Simulation summary

α-gallium(III) nitride, Fe–N complex (Fe(Ga)–N(i)), charge +1, spin 5/2, about C1 symmetry, nucleus: Ga with 4 N at 1.93 to 1.96 Å, 3.17 Å from the atom with the most spin by HSE06 (remark: a state with opposed spins is lower; not HSE06's ground state; the isotropic part lacks core polarization) -> principal value of A(⁶⁹Ga) closest to zero 4.96 MHz, ⁶⁹Ga principal hyperfine coupling constant (second largest in magnitude) 5.54 MHz, ⁶⁹Ga principal hyperfine coupling constant (largest in magnitude) 8.13 MHz
beta-Ga2O3 (C2/m), Zr on Ga's site next to interstitial O, charge 0, spin 1/2, on the Ga site with 6 O at a mean 2.00 Å, about C1 symmetry, nucleus: Ga with 4 O at 1.83 to 1.89 Å, 2.38 Å from the atom with the most spin by HSE06 (remark: this charge is never the stable one; the isotropic part lacks core polarization) -> principal value of A(⁶⁹Ga) closest to zero -40.7 MHz, ⁶⁹Ga principal hyperfine coupling constant (second largest in magnitude) -41.6 MHz, ⁶⁹Ga principal hyperfine coupling constant (largest in magnitude) -44.6 MHz
IGZO (P2/m), Os at the Ga position (OsGa), Ga and Zn ordered in rows, charge 0, spin 3/2, about Cs symmetry, nucleus: Ga with 5 O at 1.84 to 2.24 Å, 3.44 Å from the atom with the most spin, mean of 2 alike by HSE06 (remark: the isotropic part lacks core polarization) -> principal value of A(⁶⁹Ga) closest to zero 49.4 MHz, ⁶⁹Ga principal hyperfine coupling constant (second largest in magnitude) 49.7 MHz, ⁶⁹Ga principal hyperfine coupling constant (largest in magnitude) 56.3 MHz